HSE06 hybrid DFT gives intermetallic Zr2Al3 (space group Fdd2) a computed band gap of 0.00 eV. r2SCAN meta-GGA gives Al substituting for Si in YCuSi (space group P63/mmc) (1 in 8) a unit cell dimension a of 4.134 Å, a lattice parameter c of 7.600 Å, an average nearest-neighbor distance at the 3-coordinate dopant site of 2.426 Å and an atomic volume change ΔΩ/Ω_0 of 0.688 %. GGA-PBEsol predicts that the (110) surface of Ga7Al3 (space group C2/m) (15.3 Å film) has a computed band gap of 0.00 eV. mBEEF predicts that ordered AlSb0.75P0.25 (space group Imma) (remark: doubtful: it includes the strain energy of another functional's geometry) has a formation energy of -0.30 eV atom⁻¹. BEEF-vdW predicts that P incorporated on the Ir sublattice in rutile-type iridium(IV) oxide (on 1 of 8 sublattice sites) has a substitution energy of -1.56 eV. HISS gives a (11-20)-oriented slab of intermetallic Ni2CuIn2 (film thickness ~8 Å, plane indexed on the ordered lattice) a computed band gap of 0.00 eV. r2SCAN meta-GGA gives K3Cl2I (space group P-3m1) an average electron effective mass of 0.42 m₀. DFT-LDA predicts that the intermetallic Mg2PtSn(0001) surface (space group P6_3/mmc) (film 4.2 angstroms in thickness) (remark: doubtful) has a density of states within about 0.2 eV of the Fermi energy of 0.363 states/eV per atom. HSE06 hybrid DFT predicts that Mg3S2Se (space group Immm) has a computed band gap of 3.22 eV. HISS gives the GaAl3P2As2(11-20) surface (space group P3m1) (film 7.9 angstroms in thickness) an ionization energy of 6.26 eV. HSEsol predicts that the intermetallic Ti2MoAu(110) surface (space group P4/mmm) (film 9.1 angstroms in thickness) (remark: doubtful: it includes the strain energy of another functional's geometry) has a surface energy of 2.23 J/m². GGA-PBEsol predicts that Ge incorporated on the Sb sublattice (site 3 of 4) in indium gallium aluminum antimonide In3GaAl2Sb6 (space group Pmm2) (on 1 of 24 sublattice sites) has a computed energy gap between occupied and unoccupied states of 0.000 eV. r2SCAN meta-GGA gives the intermetallic NiCu3(11-20) surface (space group R-3m) (film 6.2 angstroms in thickness) a density of states within about 0.2 eV of the Fermi energy of 0.650 states/eV per atom. HSE06 hybrid DFT predicts that the (11-20) face of tantalum vanadium carbide Ta2VC2 (space group R-3m) (film 7.7 angstroms in thickness) has a computed band gap of 0.00 eV. r2SCAN meta-GGA gives a neutral vacant Ga site in rubidium gallium bismuth hydride RbGaBiH (space group P3m1) (36 atoms per supercell, pure elements as reference) (remark: doubtful) an E_form of 1.43 eV. DFT-LDA predicts that the (010) surface of ScGaAl (space group Pnma) (8.1 Å film) has a work function φ of 4.34 eV. HSE06 hybrid DFT predicts that the (100) surface of KAu3Sn3 (space group Pmmn) (7.0 Å film) (remark: doubtful: the k-mesh, or the interpolation on it, may be too coarse) has a density of states within about 0.2 eV of the Fermi energy of 0.285 states/eV per atom. r2SCAN+D3(BJ)-ATM predicts that Mg2Zn3S3O2 (space group P1) has an average electron effective mass of 0.24 m₀. HSEsol gives the tantalum niobium carbide TaNb2C3 (space group C2/m) a density of states within about 0.4 eV of the Fermi energy of 0.279 states/eV per atom. GGA-PBEsol gives the intermetallic MgSc2Ir(110) surface (space group Fm-3m) (film 9.4 angstroms in thickness) a work function φ of 3.97 eV. GGA-PBEsol predicts that a neutral H interstitial defect in lanthanum iridium rhodium germanide La2Ir3RhGe4 (space group P-4m2) (30-atom simulation cell) has a density of states within about 0.4 eV of the Fermi energy of 0.541 states/eV per atom. r2SCAN meta-GGA gives Zr4Ir4SiGe3 (space group Pm) a computed band gap of 0.00 eV. GGA-PBEsol predicts that a neutral Ti interstitial in CaMg2Ti2O7 (space group Imm2) (24-atom cell) (remark: doubtful: the moment doesn't fit the electron count, so bands are partly filled on this k-mesh) has a total magnetic moment per cell of 2.458 μB and a highest spin magnetic moment among all atomic sites of 0.591 μB. GGA-PBEsol gives Zn incorporated on the Ni sublattice (next to 4 B, 4 Fe and 7 Ni) in iron nickel boride FeNi3B2 (space group C2) (x_Zn = 5.56%) a unit cell dimension a of 6.503 Å, a lattice constant b of 4.954 Å, a lattice parameter c of 6.519 Å, an average nearest-neighbor distance at the 15-coordinate dopant site of 2.485 Å and an atomic volume change ΔΩ/Ω_0 of 0.846 %. DFT-LDA predicts that a 2D sheet of 2H-tungsten(IV) telluride (2 layers thick) has an electron affinity of 3.90 eV. rev-vdW-DF2 gives cubic tantalum(IV) carbide a density of states within about 0.2 eV of the Fermi energy of 0.312 states/eV per atom and an average band velocity magnitude at E_F of 9.606 10⁵ m/s. r2SCAN meta-GGA gives Cr incorporated on the W sublattice (3-fold site) in niobium tungsten aluminum carbide Nb2WAlC2 (space group P3m1) (on 1 of 8 sublattice sites) (remark: doubtful: the cells may differ in a second way, such as a distortion that only some of them made, so their differences needn't come from the stated change) a density of states within about 0.4 eV of the Fermi energy of 0.399 states/eV per atom. HSE06 hybrid DFT predicts that Ba incorporated on the K sublattice (site 3 of 3) in K2SO3 (dipotassium sulfite) (space group P-3m1) (on 1 of 12 sublattice sites) has a total magnetic moment per cell of 1 μB and a highest spin magnetic moment among all atomic sites of 0.159 μB. r2SCAN meta-GGA gives a neutral vacant O site in scandium gallium oxide Sc3GaO (space group Pm-3m) (40-atom simulation cell) a mean radial displacement of the defect's first coordination shell (positive outward) of -0.009 Å and a maximum host-atom displacement Δr_max of 0.009 Å. GGA-PBEsol gives the magnesium cadmium zinc telluride Mg2CdZn2Te5 (space group I-4m2) a frequency of the lowest Γ-point optical mode (negative values denote imaginary frequencies) of 32.76 1/cm. SOGGA11 predicts that SrV2O6 (strontium metavanadate) (space group C2/m) has a computed maximum gap around the Fermi energy of 2.628 eV and a computed energy gap between occupied and unoccupied states of 2.628 eV. r2SCAN+SOC gives the (001) surface of Ca2Pd2Au3 (space group C2/m) (12.8 Å film) a work function φ of 4.45 eV.